DFT results

Crystal & Space group & Case & Theory & Remark & Result \\
\hline
SnGe3STeSe2 & Pm & Pm order with 46% unlike pairs & HSE06 hybrid DFT & doubtful: it includes the strain energy of another functional's geometry & total energy minus that of the Pm configuration in which 62% of pairs are unlike 13.05 meV/atom \\
Na2AlGaSSe3 & P1 & on the lattice of Cu2AlGaSSe3 & HSE06+BSE & - & BSE refractive index at 589 nm 2.635 \\
1T-platinum disulfide & - & shear strain of +6.75% between the [11$\bar{2}$0] and [0001] directions & r²SCAN+D3(BJ) & - & conduction-band effective mass 0.29 m₀ \\
manganese(III) sulfide & R$\bar{3}$c & - & PBEsol+DMFT & - & max. long-lived d moment (PM state) 2.126 μ_B; maximum equal-time d-shell moment 2.691 μ_B \\